Calculated properties

At the PBE0-D3(BJ) on r²SCAN+rVV10 geometries level, the reaction W-O + HBr → W-Br + H-O of one molecule with one W-O bond in amorphous phase of WO3 (attack on the W of an WO5 unit at one 2.02 Å bond chosen for a low saddle point, leaving O shared by 2 W with a bridging angle of 145°) (remark: a learned potential made the glass; its cells are open ones, with large voids; the molecule splits at another bond first; the attacked bond doesn't fully break) shows a theoretical supercell band gap at Γ in the product state of 3.35 eV.

According to PBEsol on HSE06 geometries, Sc on Mg's site next to a vacancy of O in MgO (Fm-3m) (charge 0, spin 1/2, about C2v symmetry, nucleus: Sc with 5 O at 2.13 to 2.25 Å, part of the defect and with the most spin) (remark: transition-metal guests' couplings missed their lab check; the orbital term is left out, and may be large) has an isotropic ⁴⁵Sc hyperfine coupling constant A_iso of -39.4 MHz and a (A∥ − a_iso)/2 for the ⁴⁵Sc nucleus of -31.6 MHz.

According to PBE0-D3(BJ)//ωB97X-D3(BJ), gaseous TaF5(NCMe) (name: (acetonitrile)pentafluorotantalum) (remark: not checked against measurements; the ion may have a lower form) has an adiabatic EA of 1.26 eV.

At the G0W0@ωB97X-D3(BJ)//ωB97X-D3(BJ) level, gaseous AlCl2(NMe3) (name: dichloro(trimethylamine)aluminium) (remark: not checked against measurements) shows an EB of occupied level 19 (numbered from the HOMO, degenerate levels grouped) of 30.3 eV.

At the DFT (r2SCAN) level, a Ti atom occupying a C lattice site in 3C-SiC (defect charge +1, 1 unpaired spin, Ti shifted off its lattice site, akin to an interstitial-vacancy complex) shows a Ti displacement from the ideal lattice site of 1.29 Å.

At the LC-ωPBE-D3(BJ)/SMD//B3LYP-D4 level, the aqueous cleavage of the Si-H bond of SiH2(NH2)-H (a cluster model of hydrogen-rich nitride or polysilazane) by HF (1 M etchant, 3 more waters treated explicitly, associative channel) (remark: this method missed its lab check) shows a Gibbs free energy of the product complex relative to the separated reactants at 25 °C of -121.8 kJ mol⁻¹.

At the RPBE ΔSCF on r²SCAN+rVV10 geometries level, a surface Co atom (bonded to 9 Co, and to I of the adsorbate; 0.1 Å above the adsorbate-free surface's top heavy atom; one of 4 alike) beside intact adsorbed SiH2I2 on Co(0001) (clean surface) (coverage = 1.19/nm2) (remark: its lab check passed, but had no case like this; its calibration, in a metal, may not carry over; at best metastable, as a reacted form is lower; about the mean of a spin-split line) shows a binding energy of the Co 2p3/2 photoemission line (zero at the Fermi level, calibrated using one measured line) of 778.11 eV.

At the r²SCAN+rVV10 level, a rearranged form of amorphous Ta2O5 with OH, after adsorbing 4.7 HCl per nm² (1.27 nm² cell) (remark: a rebuilt layer, which a real surface needn't reach; from a provisional projection; one patch of a glass that a learned potential made; the starting surface has a lower form) shows a mean ICOHP per H–O bond, added H with 1 O neighbours of -8.91 eV and an avg. H-O bond order from ICOBI, added H on 1 O of 0.71.